DD-PBE0 on HSE06 geometries predicts that interstitial Sc in diamond cubic Si [Fd-3m] (charge 0, spin 3/2, about Td symmetry, nucleus: Si with 4 Si at 2.35 to 2.36 Å, 5.96 Å from the atom with the most spin, mean of 12 alike) (remark: the ground state is unsure; sensitive to the k-mesh) has a Voronoi spin population of the atom of 0.009 electrons.
DD-PBE0 on HSE06 geometries predicts that a Si interstitial in 4H-silicon carbide [P6$_{3}$mc, No. 186] (4H polytype, charge -1, spin 1/2, about C1 symmetry, nucleus: Si with 4 C at 1.79 to 1.89 Å, 2.82 Å from the atom with the most spin) (remark: this charge is never the stable one) has a Voronoi spin population of the atom of 0.015 electrons.